At the SevenNet-0 (machine-learned potential) level, Ca2ZnAs2 [Cmc21] shows a bulk modulus K of 44 GPa.
At the DFT (PBEsol) level, Ga2B2As2PSb [P2, no. 3] shows a bulk modulus K of 92 GPa.
At the MACE-MPA-0 (machine-learned potential) level, Ca2HfVN4 [P2/m] shows a bulk modulus K of 172 GPa.
At the DFT (PBEsol) level, MgLa4Zn [P4/mmm, no. 123] shows a bulk modulus K of 34 GPa.
At the PET-OMat-S (machine-learned potential) level, GeSi13 [R3m, no. 160] shows a bulk modulus K of 85 GPa.
According to MACE-MPA-0 (machine-learned potential), Ag2SnGeAs2 [P1] has a bulk modulus K of 30 GPa.
According to rev-vdW-DF2, HgSiAsH [P3m1, no. 156] has a bulk modulus K of 19 GPa.
According to DFT (PBEsol), ZnGa4P4S [R3m, no. 160] has a bulk modulus K of 83 GPa.
According to MACE-MPA-0 (machine-learned potential), Cs3Li3Bi2 [R-3m, no. 166] has a bulk modulus K of 11 GPa.
According to DFT (PBEsol), Sc2TaNbSe8 [C2, no. 5] has a bulk modulus K of 72 GPa.
At the PET-OMAD-S (machine-learned potential) level, WAl [Fd-3m, no. 227] shows a bulk modulus K of 200 GPa.
At the DFT (PBEsol) level, GaAlN2 [P3m1] shows a bulk modulus K of 196 GPa.
At the EAM (force field) level, Ti3Ni2Ag3 [P-62m, no. 189] shows a bulk modulus K of 112 GPa.
At the PET-MAD-S 1.6 (machine-learned potential) level, Ti2VAg [P4_2/mmc, no. 131] shows a bulk modulus K of 130 GPa.
According to PET-OMAD-S (machine-learned potential), Ti2W2CN3 [Pmm2, no. 25] has a bulk modulus K of 294 GPa.
At the DFT (PBEsol) level, copper selenophosphate [P-43m, no. 215] shows a bulk modulus K of 75 GPa.